When the (Ca(Zr)–V(O)) defect complex in monoclinic zirconia (#14) (charge +1, spin 1/2, on the O site with 3 Zr at a mean 2.09 Å, about C1 symmetry) is calculated with DD-PBE0 on HSE06 geometries (remark: this charge is never the stable one), the sum of Ca atomic spin populations is 0.00 electrons, the sum of O atomic spin populations is 1.03 electrons and the sum of Zr atomic spin populations is -0.03 electrons.